Simulation summary

Compound; System; Method; Remark; Result
a-InGaZnO4 (cooling rate 3 K/ps); "In atom (neighbours O at 2.12, 2.12, 2.19 and 2.20 Å; H at 1.81 Å; nearest metal Zn at 3.21 Å; 1.81 Å from the defect) at an O vacancy holding two H (charge 0; as two H on metals; the missing O was bonded to 3 Ga; nearest metals Ga at 1.6 Å, Ga at 2.1 Å, Ga at 2.8 Å, Ga at 2.9 Å and Zn at 3.3 Å)"; r2SCAN ΔSCF; "not checked against measurements; a learned potential made the glass; includes a lasting rearrangement of the glass"; core-level In 3d binding-energy shift (relative to its element's mean in the defect-free film) -0.18 eV
HNMe2 adsorbed on amorphous SiO2 with 4.1 F per nm²; coverage 0.69 per nm², intact; r2SCAN+rVV10; "not checked against measurements; one small patch, and a learned potential made the glass; the surface is metastable, as it has a lower form"; adsorption energy (negative if bound) -0.77 eV